Calculated properties

[rev-vdW-DF2//r²SCAN+rVV10] SiOCH model surface of methylated a-SiO2 (2.8 Si-CH3/nm², 1.4 OH/nm²), bis(acetylacetonato)dicarbonylruthenium adsorbed on a full inhibitor layer of (dimethylamino)trimethylsilane (bound by SiMe3(NMe2) + H* → SiC3H9* + C2H7N; 0.7 per nm²), 1.45 nm² cell (remark: not checked against measurements; one patch of a glass that a learned potential made; the slab may have a lower form): molecular adsorption energy (negative if bound) = -0.90 eV
[rev-vdW-DF2//r²SCAN+rVV10] β-Si3N4(0001) slab with surface densities of 6.0 nm⁻² for Cl and 6.0 nm⁻² for NH, butanethiol adsorbed, 1.50 nm² cell (remark: not checked against measurements): molecular adsorption energy (negative if bound) = -0.35 eV